Simulation summary

We ran DFT (r2SCAN) on LaMgSn (Pnma) (no spin) and found that its volume is 28.4 Å³/atom.

We ran DFT (r2SCAN) on CuNi3Mn4P4 (P-43m) and found that its volume is 13.8 Å³/atom.

We ran r²SCAN+rVV10 on Ba2Ag2BeS4 (Fddd) and found that its volume is 22.9 Å³/atom.

When KLuSe2 (I41/amd) (no spin) is calculated with DFT (r2SCAN), the volume is 27.3 Å³/atom.

When Fe2KS2 (I4/mmm) is calculated with r²SCAN+rVV10, the volume is 18.9 Å³/atom.

We ran DFT (r2SCAN) on WTa4Si3 (I4/mcm) and found that its volume is 15.4 Å³/atom.

We ran r²SCAN+rVV10 on TlBeF3 (Cm) (no spin) and found that its volume is 16.5 Å³/atom.

When Ba2SiS4 (Ama2) is calculated with DFT (r2SCAN), the volume is 28.6 Å³/atom.